Simulation summary

Calculations on Hg₄Cd₂STe₅ [P3m1, trigonal] (+1% uniaxial strain along [1-100]) with SOGGA (remark: without LO-TO splitting) yield a highest Γ-point phonon frequency of 264 cm^-1. With DFT-PBEsol, we obtain for CrSr₂O₂Cl₂ [I4/mmm, tetragonal] (remark: not the ground state) a bulk elastic modulus of 67 GPa. Calculations on L12 Zn₃Nb with DFT-HSE06 yield a lowest zone-centre optic mode frequency (negative when imaginary) of 155.0 cm^-1. With OFR2, we obtain for SnHf₂ [I4/mcm, tetragonal] a formation energy from the elements of -0.32 eV atom⁻¹. With DFT-r2SCAN, we obtain for Sn₂CuPd [Fm-3m, cubic] a lowest zone-centre optic mode frequency (negative when imaginary) of 41.51 cm^-1. Calculations on ZnMg₃O₄ [Cmmm, orthorhombic] (at 4 GPa) with DFT-HSE06 yield a calculated bandgap of 5.47 eV. With DFT (LDA), we obtain for Zr₃SeS₅ [R3, rhombohedral] (-0.5% biaxial strain in the (0001) plane) an E_strained − E_unstrained of 0.574 meV per atom and a mean in-plane stress σ∥ (positive = tensile) of -0.866 GPa. Calculations on Rh₂LaB₂N [I4/mmm, tetragonal] with DFT-PBEsol yield a formation energy from the elements of -1.02 eV atom⁻¹. Calculations on copper nitride [Pm-3m, cubic] (+1.5% biaxial strain in the (001) plane) with DFT-r2SCAN yield a lowest zone-centre optic mode frequency (negative when imaginary) of 90.37 cm^-1. With DFT-HSE06, we obtain for HgZnPb2As4 [I-4] a calculated bandgap of 0.00 eV. With DFT-HSE06, we obtain for Nb₂WTa₂C₅ [P3m1, trigonal] a N(E) within ~0.2 eV of EF of 0.527 states/eV per atom. Calculations on AlAgSeTe [I2₁2₁2₁, orthorhombic] with DFT-r2SCAN yield an electron effective mass m* of 0.16 m₀. With optPBE-vdW, we obtain for Ga3AlP2Sb2 [Pmm2] a formation energy from the elements of -0.27 eV atom⁻¹. With DFT (LDA), we obtain for Ga₅PdSc₃ [P-62m, hexagonal] an atomic volume of 16.6 Å³/atom. Calculations on ZnCdSi2P3As [P1] with DFT-r2SCAN yield a formation energy from the elements of -0.30 eV atom⁻¹. Calculations on Na₂H₂S [C2/c, monoclinic] with GW (G0W0 from r2SCAN) yield a calculated bandgap of 5.93 eV.